DFT results

## CCHCCHCO adsorbed on the Co (0001) facet
rev-vdW-DF2 results
shortest bond from adsorbate C to surface Co: 1.84 Å
shortest bond from adsorbate O to surface Co: 1.97 Å
longest C-C bond length within the adsorbate: 1.44 Å
C-H bond length within the adsorbate: 1.10 Å
C-O bond length within the adsorbate: 1.30 Å